DFT results

Q: What does r2SCAN give for the (11-20) surface of Ir7Rh2 (P-31m) (7.0 Å film)?
A: The mean nearest-neighbour (NN) spacing is 2.617 angstrom, the height difference between the highest and lowest nuclei in the film is 5.849 angstrom and the closest atom–atom distance is 2.589 angstrom.

Q: What does r2SCAN give for the (110) surface of Ba4SrAu5 (P4/mmm) (5.5 Å film)?
A: The mean nearest-neighbour (NN) spacing is 3.161 angstrom, the height difference between the highest and lowest nuclei in the film is 3.044 angstrom and the closest atom–atom distance is 3.057 angstrom.

Q: What does r2SCAN give for a (110)-oriented surface of tin telluride Sn3Te (P4/mmm) (slab thickness = 9.2 Å)?
A: The mean nearest-neighbour (NN) spacing is 3.007 angstrom, the height difference between the highest and lowest nuclei in the film is 6.192 angstrom and the closest atom–atom distance is 2.933 angstrom.

Task: estimate the PBEsol result for the intermetallic Sc5IrIn4(110) surface (P4/mmm) (slab thickness = 6.7 Å).
Answer: mean nearest-neighbour (NN) spacing 2.966 angstrom, height difference between the highest and lowest nuclei in the film 4.667 angstrom and closest atom–atom distance 2.598 angstrom

Q: What does HSE06 give for a (100)-oriented surface of beryllium cadmium telluride BeCd4Te5 (Imm2) (slab thickness = 6.7 Å)?
A: The mean nearest-neighbour (NN) spacing is 2.643 angstrom, the height difference between the highest and lowest nuclei in the film is 5.027 angstrom and the closest atom–atom distance is 2.372 angstrom.

Q: What does r2SCAN give for the (100) surface of Pd3Ag4 (Immm) (4.2 Å film)?
A: The mean nearest-neighbour (NN) spacing is 2.750 angstrom, the height difference between the highest and lowest nuclei in the film is 2.812 angstrom and the closest atom–atom distance is 2.632 angstrom.

Q: What does r2SCAN give for the intermetallic Y3AuZn2(11-20) surface (P-3m1) (slab thickness = 5.0 Å)?
A: The mean nearest-neighbour (NN) spacing is 2.905 angstrom, the height difference between the highest and lowest nuclei in the film is 2.652 angstrom and the closest atom–atom distance is 2.850 angstrom.

Q: What does r2SCAN give for a (010)-oriented surface of platinum nickel germanide PtNiGe2 (P21/m) (slab thickness = 9.0 Å)?
A: The mean nearest-neighbour (NN) spacing is 2.364 angstrom, the height difference between the highest and lowest nuclei in the film is 7.271 angstrom and the closest atom–atom distance is 2.286 angstrom.

Q: What does r2SCAN give for a (010)-oriented surface of zirconium tantalum molybdenum carbide Zr2Ta2MoC5 (Imm2) (slab thickness = 4.5 Å)?
A: The mean nearest-neighbour (NN) spacing is 2.156 angstrom, the height difference between the highest and lowest nuclei in the film is 2.676 angstrom and the closest atom–atom distance is 2.053 angstrom.

Task: estimate the r2SCAN result for a (010)-oriented surface of yttrium iridium silicide Y2IrSi (Amm2) (slab thickness = 10.3 Å).
Answer: mean nearest-neighbour (NN) spacing 2.668 angstrom, height difference between the highest and lowest nuclei in the film 8.443 angstrom and closest atom–atom distance 2.320 angstrom

Task: estimate the PBEsol result for the intermetallic FeNi5(110) surface (Pmmm) (slab thickness = 8.0 Å).
Answer: mean nearest-neighbour (NN) spacing 2.423 angstrom, height difference between the highest and lowest nuclei in the film 6.058 angstrom and closest atom–atom distance 2.413 angstrom

Task: estimate the r²SCAN+D3(BJ) result for a two-dimensional crystal of LaFI2 (P63/mmc) (2 monolayers).
Answer: mean nearest-neighbour (NN) spacing 2.901 angstrom, vertical distance between the top and bottom atoms 12.34 angstrom and average layer spacing d_avg 7.885 angstrom

Q: What does r2SCAN give for the (110) surface of LaPtAs (I41md) (4.5 Å film)?
A: The mean nearest-neighbour (NN) spacing is 2.597 angstrom, the height difference between the highest and lowest nuclei in the film is 3.278 angstrom and the closest atom–atom distance is 2.428 angstrom.

Task: estimate the r2SCAN result for the GdFeO3-type YVO3(001) surface (slab thickness = 10.4 Å).
Answer: mean nearest-neighbour (NN) spacing 2.013 angstrom, height difference between the highest and lowest nuclei in the film 9.505 angstrom and closest atom–atom distance 1.877 angstrom

Task: estimate the r2SCAN result for the intermetallic Rh2Pt(100) surface (I4/mmm) (slab thickness = 8.1 Å).
Answer: mean nearest-neighbour (NN) spacing 2.601 angstrom, height difference between the highest and lowest nuclei in the film 6.605 angstrom and closest atom–atom distance 2.540 angstrom

Task: estimate the r2SCAN result for the Y2GeAs(010) surface (Cmcm) (slab thickness = 11.1 Å).
Answer: mean nearest-neighbour (NN) spacing 2.856 angstrom, height difference between the highest and lowest nuclei in the film 8.601 angstrom and closest atom–atom distance 2.799 angstrom

Task: estimate the r2SCAN result for the intermetallic PdNi2Al3(101) surface (P4/mmm) (slab thickness = 13.8 Å).
Answer: mean nearest-neighbour (NN) spacing 2.467 angstrom, height difference between the highest and lowest nuclei in the film 12.74 angstrom and closest atom–atom distance 2.350 angstrom

Q: What does PBEsol give for a (100)-oriented film of lanthanum palladium gold germanide LaPdAuGe2 (thickness ≈ 9 Å, indices referred to the ordered cell, Cu substituted for the outermost Au)?
A: The mean nearest-neighbour (NN) spacing is 2.609 angstrom, the vertical distance between the top and bottom atoms is 6.792 angstrom and the distance from a substituted site to the nearest host atom in the film is 2.458 angstrom.

Task: estimate the HSE06 result for the (11-20) surface of Cd3ZnS3Te (P3m1) (8.3 Å film).
Answer: mean nearest-neighbour (NN) spacing 2.458 angstrom, height difference between the highest and lowest nuclei in the film 7.641 angstrom and closest atom–atom distance 2.255 angstrom

Q: What does r2SCAN give for the (11-20) surface of CoRhF6 (R-3) (12.4 Å film)?
A: The mean nearest-neighbour (NN) spacing is 1.900 angstrom, the height difference between the highest and lowest nuclei in the film is 12.82 angstrom and the closest atom–atom distance is 1.723 angstrom.

Q: What does r2SCAN give for the RuGeSi(001) surface (P4/nmm) (slab thickness = 16.1 Å)?
A: The mean nearest-neighbour (NN) spacing is 2.466 angstrom, the height difference between the highest and lowest nuclei in the film is 14.46 angstrom and the closest atom–atom distance is 2.380 angstrom.

Task: estimate the r2SCAN result for a (110)-oriented surface of cesium platinum nickel selenide Cs2Pt2NiSe4 (Fmmm) (slab thickness = 8.5 Å).
Answer: mean nearest-neighbour (NN) spacing 2.650 angstrom, height difference between the highest and lowest nuclei in the film 7.092 angstrom and closest atom–atom distance 2.311 angstrom

Task: estimate the r2SCAN result for the (11-20) surface of TaMoN2 (P-3m1) (8.6 Å film).
Answer: mean nearest-neighbour (NN) spacing 2.112 angstrom, height difference between the highest and lowest nuclei in the film 6.997 angstrom and closest atom–atom distance 2.034 angstrom

Q: What does HSE06 give for the orthorhombic CsMnO4(001) surface (Pnma) (slab thickness = 11.9 Å)?
A: The mean nearest-neighbour (NN) spacing is 1.842 angstrom, the height difference between the highest and lowest nuclei in the film is 11.14 angstrom and the closest atom–atom distance is 1.570 angstrom.

Q: What does HSE06 give for a (100)-oriented surface of strontium technetium oxide SrTcO3 (C2/m) (slab thickness = 12.2 Å)?
A: The mean nearest-neighbour (NN) spacing is 1.984 angstrom, the height difference between the highest and lowest nuclei in the film is 9.846 angstrom and the closest atom–atom distance is 1.796 angstrom.

Task: estimate the r2SCAN result for the intermetallic Zr2Ni4ZnAl(10-10) surface (P-3m1) (slab thickness = 10.5 Å).
Answer: mean nearest-neighbour (NN) spacing 2.440 angstrom, height difference between the highest and lowest nuclei in the film 9.135 angstrom and closest atom–atom distance 2.369 angstrom

Task: estimate the PBEsol result for a (111)-oriented film of intermetallic YbPb3 (approximately 8 Å thick, with Sn on the outermost Pb sites).
Answer: mean nearest-neighbour (NN) spacing 3.312 angstrom, vertical distance between the top and bottom atoms 5.392 angstrom and distance from a substituted site to the nearest host atom in the film 3.321 angstrom

Q: What does r2SCAN give for a (11-20)-oriented surface of aluminum gallium nitride AlGaN2 (P3m1) (slab thickness = 4.7 Å)?
A: The mean nearest-neighbour (NN) spacing is 1.842 angstrom, the height difference between the highest and lowest nuclei in the film is 3.268 angstrom and the closest atom–atom distance is 1.779 angstrom.

Q: What does PBEsol give for the Au(110) surface (C2/m) (slab thickness = 9.9 Å)?
A: The mean nearest-neighbour (NN) spacing is 2.798 angstrom, the height difference between the highest and lowest nuclei in the film is 7.295 angstrom and the closest atom–atom distance is 2.798 angstrom.

Task: estimate the r2SCAN result for the (100) surface of La2Ni2Zn (Immm) (8.6 Å film).
Answer: mean nearest-neighbour (NN) spacing 2.588 angstrom, height difference between the highest and lowest nuclei in the film 6.948 angstrom and closest atom–atom distance 2.387 angstrom

Task: estimate the r2SCAN result for the (110) surface of Ca5ZnIn4 (P4/mmm) (8.0 Å film) (remark: doubtful: the cells may differ in a second way, such as a distortion that only some of them made, so their differences needn't come from the stated change).
Answer: mean nearest-neighbour (NN) spacing 3.243 angstrom and height difference between the highest and lowest nuclei in the film 5.668 angstrom

Task: estimate the PBEsol result for a (010) film of CaPtGa2 (about 10 Å thick, with Sr for the outermost Ca).
Answer: mean nearest-neighbour (NN) spacing 2.682 angstrom, vertical distance between the top and bottom atoms 8.981 angstrom and distance from a substituted site to the nearest host atom in the film 3.174 angstrom